{"compound": "the aqueous cleavage of the In-O bond of In(OH)2(H2O)-OZn(OH)(H2O)2 (a cluster model of an oxide of In, Ga, Zn or Sn, such as IGZO or ITO) by H2O2 (keeping its O-O bond)", "system": "3 further explicit waters, etchant at 1 mol/L, a path on which the metal first binds the new group", "method": "ωB97M-V/C-PCM//B3LYP-D4", "remark": "this method missed its lab check; the metal has fewer neighbors than in many solids, so may react far more easily than its film; the metal may hold too few waters; ωB97M-V's barriers on metals are below measured ones; forms with a further bridge, which can be much lower, were left out", "Δ‡G at 25 °C (greatest increase from the reactants or any preceding local minimum) [kJ/mol]": 51.6, "decadic logarithm of the Eyring–Polanyi rate per bond in s⁻¹ at 25 °C with etchant at 1 mol dm⁻³": 3.8}
{"compound": "monoclinic Ga2O3", "system": "Ga vacancy (V_Ga), on the Ga site with 4 O neighbours at a mean 1.84 Å, net spin 2 μB at charge -1 and 1 μB at charge -2, in a metastable form at charge -1", "method": "HSE06", "remark": "one charge is never the lowest (negative U); such values missed their lab check", "Franck–Condon relaxation energy in charge state -1 after a vertical transition from charge state -2 [eV]": 1.09, "Huang–Rhys factor in charge state -1, starting from the geometry of charge state -2": 26, "ħΩ (charge -1, -1/-2 configuration coordinate) [meV]": 35, "Franck–Condon relaxation energy in charge state -2 after a vertical transition from charge state -1 [eV]": 1.35, "Huang–Rhys factor in charge state -2, starting from the geometry of charge state -1": 30, "ħΩ (charge -2, -1/-2 configuration coordinate) [meV]": 40}
{"compound": "amorphous In-Ga-Zn-O (In:Ga:Zn = 1:3:2)", "system": "O atom (neighbours Ga at 1.84 Å (which has 3 O), Ga at 1.89 Å (4 O), Zn at 2.01 Å (4 O); 1.87 Å from the defect) at an O vacancy holding one H (charge -1; as H on metal; the missing O was bonded to 3 Ga; nearest metals Ga at 1.4 Å, In at 2.1 Å, Zn at 2.4 Å, Ga at 3.3 Å and Ga at 3.4 Å)", "method": "HSE06 on r2SCAN geometries", "remark": "such values missed their lab check; a learned potential made the glass; metals trap two of the electrons, and in HSE06 such forms are almost never as stable as charge +1; the sign means little, as η is near 1", "¹⁷O C_Q [MHz]": 4.43, "electric field gradient asymmetry parameter": 0.94}
{"compound": "dissociation of adsorbed CH2NH into adsorbed CHNH and H on Mo/N-terminated β-Mo2N(001)", "method": "harmonic transition-state theory on RPBE//rev-vdW-DF2", "200 °C forward rate constant, log10(k/s⁻¹)": 9.5, "300 °C forward rate constant, log10(k/s⁻¹)": 10.2, "400 °C forward rate constant, log10(k/s⁻¹)": 10.6, "base-10 logarithm of the per-site reverse rate constant in s⁻¹ at 300 °C and unit coverages": 9.0, "log10 of the reactive sticking coefficient at 300 °C": 0.0}
{"compound": "gas-phase reaction SnCl2(C2H4) → SnCl2 + C2H4", "method": "a collision-limit estimate on ωB97M-V//PBE0-D3(BJ)", "remark": "not checked against measurements; a ligand is only loosely held; at the collision or kT/h limit", "log₁₀ of the upper-bound high-pressure-limit rate coefficient in s⁻¹ at 200 °C": 13.0}
{"compound": "Si3N4(0001) (β phase, NH2: 6.0 nm⁻², NH: 6.0 nm⁻²)", "system": "Si atom (in Cl2Si; bonded to 2 Cl, and to N and Si of the surface) of reacted SiCl2 (turned into Cl2H2NSi (with NH2 from the slab, on Si)), coverage 0.67 per nm²", "method": "r2SCAN+rVV10", "remark": "other products may be lower", "d_min(Si–Cl) [Å]": 2.09, "longest Si–Cl bond length [Å]": 2.12, "Si–N(surf) bond length [Å]": 1.71, "bond distance r(Si–Si) to the surface [Å]": 2.38, "height above the topmost non-hydrogen atom of the adsorbate-free surface [Å]": 0.7}
{"compound": "bare ruthenium(0001)", "system": "reaction HfCl4 → HfCl3* + Cl* at a full inhibitor layer of trichloro(propyl)silane (bound by Si(nPr)Cl3 → SiC3H7Cl* + 2 Cl*; 1.3 per nm²), less one molecule per cell,, 1.57 nm² cell", "method": "optB88-vdW//r2SCAN+rVV10", "remark": "not checked against measurements; an unconfirmed saddle; the inhibitors move aside, over an unknown barrier", "saddle-point energy relative to the isolated reactants [eV]": -2.34, "activation energy from the adsorbed state [eV]": 0.17, "ETS(inhibited) − ETS(uninhibited), each at its best site [eV]": -0.10}
{"compound": "Sc2Ir", "space_group": "Fd-3m", "system": "r2SCAN structure", "method": "r2SCAN + Boltzmann transport with a constant mean free path", "remark": "this method missed its lab check", "weak-field ordinary Hall coefficient at 295 K [×10⁻¹⁰ m³/C]": -6.13}
{"compound": "gas-phase ion-pair formation e⁻ + TiEtCl3 → TiEtCl2⁺ + Cl⁻ + e⁻", "method": "B2GP-PLYP-D3(BJ)//ωB97X-D3(BJ)", "remark": "not checked against measurements", "thermochemical threshold at 0 K [eV]": 8.33}
{"compound": "cubic GaAs", "system": "vanadium on the Ga site, net spin 2 μB at charge 0 and 3 μB at charge -1", "method": "r2SCAN", "remark": "one charge would lose its carrier to a band; such energies were too low in their lab check", "vertical emission energy for recombination of a valence band hole with the defect in charge state -1 [eV]": 0.95}
{"compound": "gas-phase dissociative ionization e⁻ + SnMe(NMe2)2 → Sn(NMe2)2⁺ + CH3 + 2 e⁻", "method": "r2SCAN-D4//ωB97X-D3(BJ)", "remark": "not checked against measurements", "thermochemical threshold at 0 K [eV]": 7.81}
{"compound": "the gas-phase dissociative ionization e⁻ + Cu(OH)2 → Cu(OH)⁺ + OH + 2 e⁻", "method": "r2SCAN-D4//ωB97X-D3(BJ)", "remark": "not checked against measurements", "thermochemical threshold at 0 K [eV]": 12.57}
{"compound": "Al(CH3)2I_ads on molybdenum (111)", "method": "rev-vdW-DF2", "remark": "some starts fell apart, so it may be short-lived", "minimum adsorbate–surface Al–Mo distance [Å]": 2.67, "minimum adsorbate–surface C–Mo distance [Å]": 2.28, "minimum adsorbate–surface I–Mo distance [Å]": 2.75, "length of the Al–C bond in the adsorbed state [Å]": 2.19, "length of the Al–I bond in the adsorbed state [Å]": 3.00}
{"compound": "gas-phase dissociative ionization e⁻ + ZnEt(OH) → ZnEt + OH⁺ + 2 e⁻", "method": "r2SCAN-D4//ωB97X-D3(BJ)", "remark": "not checked against measurements", "thermochemical threshold at 0 K [eV]": 17.20}
{"compound": "amorphous In-Ga-Zn-O (In:Ga:Zn = 2:2:1)", "system": "Zn atom (bonded to 4 O at 1.87 to 2.35 Å), defect-free, quenched sample 2", "method": "HSE06 on r2SCAN geometries", "remark": "such values missed their lab check; a learned potential made the glass; the sign means little, as η is near 1", "⁶⁷Zn quadrupolar coupling constant C_Q [MHz]": 34.3}
{"compound": "bare W(110)", "system": "reaction Hf(NMe2)4 → Hf(NMe2)3* + NMe2* (Hf(NMe2)4 = tetrakis(dimethylamido)hafnium) at a full inhibitor layer of 1,3-dimethylimidazol-2-ylidene (bound by IMe → C5H7N2* + ½ H2; 3.4 per nm²), less one molecule per cell,, 1.48 nm² cell, gas at 10 Pa", "method": "transition-state theory on rev-vdW-DF2//r2SCAN+rVV10", "remark": "not checked against measurements; the product can fall back, so it assumes a further step that takes 1 s; with estimated vibrations", "log10 of the site-normalized net reaction rate in s⁻¹ at 150 °C, with competing channels neglected": -28.6, "log10 of the site-normalized net reaction rate in s⁻¹ at 250 °C, with competing channels neglected": -26.9, "log10 of the site-normalized net reaction rate in s⁻¹ at 350 °C, with competing channels neglected": -25.7}
{"compound": "α-Al2O3", "system": "Co on the Al site (Co_Al), in its lowest form at each charge", "method": "r2SCAN", "remark": "not checked against measurements", "relaxation volume in charge state -1 with the Fermi level at the valence band maximum [Å^3]": 5.5, "relaxation volume in charge state -1 with the Fermi level at the conduction band minimum [Å^3]": -2.4}
{"compound": "Sc4NCl6", "space_group": "Pbam", "system": "r2SCAN structure, axes c < a < b", "method": "PBEsol", "specific Sharvin conductance, (001) plane [×10¹⁵ S/m²]": 0.278, "specific Sharvin conductance, (100) plane [×10¹⁵ S/m²]": 0.0442, "specific Sharvin conductance, (010) plane [×10¹⁵ S/m²]": 0.0438, "specific Sharvin conductance, (110) plane [×10¹⁵ S/m²]": 0.0416, "specific Sharvin conductance, (101) plane [×10¹⁵ S/m²]": 0.266, "specific Sharvin conductance, (011) plane [×10¹⁵ S/m²]": 0.266}
{"compound": "amorphous Si40O70 (SiOₓ, x = 1.75)", "system": "one H2 molecule", "method": "PBE0-D3(BJ) on r2SCAN+rVV10 geometries", "remark": "not checked against measurements; the glass is a bond-switching model", "gas permeation barrier, taken as the maximum insertion energy along the easiest path through the glass with respect to the free gas (median of 5 supercells) [eV]": 0.34, "energy barrier for diffusion along the easiest path through the glass (highest point minus lowest-energy site, median of 5 supercells) [eV]": 0.49}
{"compound": "polar o-phase (Pca21) ZrO2 (001) film with 6 layers of metal ions and vacuum on both sides", "system": "polar axis c, 1×2 cell, with 2 × (OH⁻ added on the positive face and H⁺ added on the negative face), doped with 2 N for O and 1 O vacancy per 53 Å² cell, dopants in the outermost cation layer at the polarization's negative face", "method": "LDA on r2SCAN+rVV10 geometries", "remark": "not checked against measurements", "ΔE_sol (reactant NH3, product H2O) [eV per N]": 1.961}
{"compound": "ZnO", "space_group": "P63mc", "system": "wurtzite structure, in shear on (11-20) along [0001], other stresses relaxed", "method": "RPBE", "Cauchy shear stress τ under 21% shear deformation [GPa]": 7.71, "Cauchy shear stress τ under 24.5% shear deformation [GPa]": 8.89}
{"compound": "alpha-quartz SiO2", "space_group": "P3221", "system": "Cd on Si's site, net spin 1 μB at charge +1 and 0 μB at charge 0", "method": "r2SCAN", "remark": "it has rearranged away from the named sites; the same atoms are lower as another defect; such energies were too low in their lab check", "classical (Franck-Condon) emission energy for radiative electron capture at charge +1 [eV]": 4.98, "vertical photoionisation energy for hole release from charge state +1 [eV]": 1.62}
{"compound": "gas-phase reaction GaCl2(NHiPr) → GaCl2(NH2) + propene", "method": "transition-state theory on r2SCAN-D4//PBE0-D3(BJ)", "remark": "not checked against measurements; the program warned about an electronic state", "base-10 logarithm of the high-pressure limiting rate constant (in s⁻¹) at 200 °C": -16.9, "base-10 logarithm of the high-pressure limiting rate constant (in s⁻¹) at 300 °C": -11.6, "base-10 logarithm of the high-pressure limiting rate constant (in s⁻¹) at 400 °C": -7.8}
{"compound": "gaseous chlorodimethylaluminium dimer ([AlMe2Cl]2)", "system": "Cl atom (bonded to 2 Al; one of 2 alike), isolated molecule", "method": "r2SCAN+rVV10", "d(Cl–Al) [Å]": 2.31}
{"compound": "pristine p(2×2) Si(100) with tilted dimers versus an amorphous SiO2 surface with a coverage of 4.1 OH per nm²", "system": "initial uptake of methylsilane with no inhibitor, precursor at 10 Pa", "method": "transition-state theory on HSE06-D3(BJ)//r2SCAN+rVV10 (no better than guessing on published processes)", "remark": "r2SCAN+rVV10 missed its lab check on sticking probabilities; first steps on ideal surfaces, not a film's selectivity; one patch of a glass that a learned potential made; the slab has a lower form; this approach missed its lab check on selectivity; uptake on bare Si may be too low", "common logarithm of the uptake rate on bare Si normalized to that on SiO2 at 400 °C": 10.6, "common logarithm of the uptake rate on bare Si normalized to that on SiO2 at 500 °C": 9.2}
{"compound": "4H-SiC", "space_group": "P63mc", "system": "vacancy–Cl complex (V_C–Cl_C), on the hexagonal site of C and the hexagonal site of C, net spin 1 μB at charge +2 and 0 μB at charge +1, in a metastable form at charge +2", "method": "HISS + one-dimensional multiphonon theory with HSE06 coupling", "remark": "such values missed their lab check badly, and real capture can be far faster", "direct multiphonon hole capture cross-section at 300 K, charge state +1 [cm²]": 1e-21}
{"compound": "a-TiO2 with a surface OH coverage of 4.1 per nm²", "system": "HfCl4 adsorbed on a full inhibitor layer of ethanol (bound by EtOH + OH* → C2H5O* + H2O; 4.1 per nm²), less one molecule per cell,, 1.46 nm² cell", "method": "transition-state theory on rev-vdW-DF2//r2SCAN+rVV10", "remark": "not checked against measurements; one patch of a glass that a learned potential made; with estimated vibrations", "Arrhenius Ea for molecular desorption at 250 °C [eV]": 1.72, "log10[k_des,mol (s⁻¹)] at 150 °C": -2.7, "log10[k_des,mol (s⁻¹)] at 250 °C": 1.2, "log10[k_des,mol (s⁻¹)] at 350 °C": 3.9}
{"compound": "amorphous InGaZnO4 with a low mass density of 5.24 g cm⁻³", "system": "O atom (bonded to 2 Ga and 1 Zn; to 1 In, 2 Ga and 1 Zn without the defect; 3.40 Å from the defect) at an O vacancy (charge +2; the missing O was bonded to 1 In and 2 Ga; nearest metals Ga at 1.9 Å, Ga at 2.0 Å, In at 2.6 Å, In at 3.0 Å and Zn at 3.5 Å)", "method": "r2SCAN", "remark": "not checked against measurements; a learned potential made the glass; without the cell's charged background, about 0.2 eV higher per unit of positive charge; with the core hole its sign may differ", "initial-state O 1s core-level binding energy shift relative to the O average in the defect-free film [eV]": -0.32, "initial-state O 1s core-level binding energy shift relative to the same atom in the defect-free structure [eV]": -0.28}
{"compound": "Ir", "space_group": "Fm-3m", "system": "freestanding 0.96-nm-thick (100)-oriented thin film, 5 atomic layers, 300 K, current along [001]", "method": "PBEsol on rescaled r2SCAN geometries", "remark": "not checked against measurements", "ballistic conductance per unit width for a Fermi level shift of -0.2 eV [G₀/nm]": 21.7, "ballistic conductance per unit width for a Fermi level shift of -0.1 eV [G₀/nm]": 21.8, "ballistic conductance per unit width for a Fermi level shift of +0.1 eV [G₀/nm]": 21.8, "ballistic conductance per unit width for a Fermi level shift of +0.2 eV [G₀/nm]": 22.6}
{"compound": "elementary step CH3C(O)CHC(O)CHO* + * → CH3C(O)CHC(O)CO* + H* on Cu(111)", "method": "harmonic transition-state theory on optB88-vdW//rev-vdW-DF2", "remark": "the same calculation in rev-vdW-DF2 missed its lab check on barriers", "200 °C forward rate constant, log10(k/s⁻¹)": 5.7, "300 °C forward rate constant, log10(k/s⁻¹)": 7.2, "400 °C forward rate constant, log10(k/s⁻¹)": 8.2, "base-10 logarithm of the per-site reverse rate constant in s⁻¹ at 300 °C and unit coverages": 9.4}
{"compound": "amorphous Ta2O5 with 4.7 OH per nm²", "system": "reaction Hf(NO3)4 → Hf(NO3)3* + NO3* (with one of the surface's OH pulled off it and onto the Hf), 1.27 nm² cell, gas at 10 Pa", "method": "transition-state theory on r2SCAN+rVV10", "remark": "this method missed its lab check on sticking probabilities; one patch of a glass that a learned potential made; the product can fall back, so it assumes a further step that takes 1 s; the slab has a lower form; with estimated vibrations", "log10 of the site-normalized net reaction rate in s⁻¹ at 150 °C, with competing channels neglected": -6.2, "log10 of the site-normalized net reaction rate in s⁻¹ at 250 °C, with competing channels neglected": -5.0, "log10 of the site-normalized net reaction rate in s⁻¹ at 350 °C, with competing channels neglected": -4.1, "log10 of the site-normalized net reaction rate in s⁻¹ at 450 °C, with competing channels neglected": -3.8}
{"compound": "aqueous conversion of [Mn(C3H4N2)(OH)(H2O)4]⁺ (octahedral, sextet, ligand bound by 1 ring N, protonated at ring N) to [Mn(C3H3N2)(H2O)5]⁺ (octahedral, sextet, ligand bound by 1 ring N)", "system": "balanced by liquid water; ligand, in any protonation state: imidazole", "method": "ωB97M-V/SMD//B3LYP-D4 with 12 explicit outer waters and a learned potential's vibrations", "remark": "not checked against measurements; unsure by about 10 kJ/mol", "ΔG°(25 °C) [kJ/mol]": 19.0}